Computed values

* Ti6Ir5Ge (C2/m): r2SCAN cell volume per atom 14.9 A^3/atom
* triclinic C₁₃H₁₉NO₃ (P-1, triclinic): r2SCAN+rVV10 distance to the convex hull 111 meV per atom, cohesive energy 4.67 eV/atom, density ρ 1.40 g/cc
* tetragonal Ti₂TaIn (P4/mmm, tetragonal): r2SCAN ε″ (interband, 0.5 eV) 47, ε″ (interband, 0.75 eV) 49, ε″ (interband, 1 eV) 28, ε″ (interband, 1.25 eV) 21, ε″ (interband, 1.5 eV) 23, ε″ (interband, 2 eV) 21
* tetragonal Cs₄Sr₃Br₁₀ (I4/mmm, tetragonal): r2SCAN+rVV10 electron DOS mass mde 0.38 m_0, 300 K effective density of conduction-band states NC 6e+18 per cm³, energy offset of the second conduction band from the first 0.40 eV, valence-band hole effective mass 4.9 m_0, valence band DOS mass 5.9 m_0, VB effective density of states at 300 K 3.6e+20 per cm³
* Ti5Mn4Ag (P4/mmm): r2SCAN CIE 1976 lightness 78, CIELAB a* (+ red, − green) -1, CIELAB b* (+ yellow, − blue) 2, C* (CIELAB color) 3
* SrLaPt2Ge4 (Amm2): r2SCAN cell volume per atom 21.4 A^3/atom
* orthorhombic ZnSbF₇ (Imma, orthorhombic), antimony-121 Mössbauer spectra: r2SCAN δIS (Sb, rel. to InSb) 9.81 mm/s, eQV_zz(Sb) 5.68 mm/s, principal EFG component Vzz at the Sb site -13.0 ×10²¹ V/m², quadrupole asymmetry parameter for antimony 0.20
* monoclinic Ba₂CaMg₂ (P2₁/m, monoclinic): r2SCAN average Bader charge of Ba 0.74 e, average Bader charge of Ca 0.98 e, average Bader charge of Mg -1.23 e
* tetragonal K₂WOCl₅ (I4mm, tetragonal): r2SCAN+U+rVV10 principal EFG component Vzz at the K site 0.78 ×10²¹ V/m², quadrupole asymmetry parameter for potassium 0.38, magnitude of e²qQ/h at the K site 1.14 MHz, max. NQR freq. (K) 0.581 MHz, principal EFG component Vzz at the W site -15.6 ×10²¹ V/m², quadrupole asymmetry parameter for tungsten 0.00
* La2Si3 (P-1): r2SCAN enthalpy of formation -0.71 eV/atom
* triclinic (HBr)(Br₂) (P-1, triclinic): r2SCAN + spin-orbit coupling spin-splitting energy ΔE (VB) 0.00 meV, valence-band spin-splitting coefficient α 0.00 eV Å, spin-splitting energy ΔE (CB) 0.00 meV, linear spin-splitting coefficient of the conduction band 0.00 eV Å
* tetragonal ScIrZn₂ (I4/mmm, tetragonal): r2SCAN resistivity–mean free path product along the worst axis 17.8 ×10⁻¹⁶ Ω m²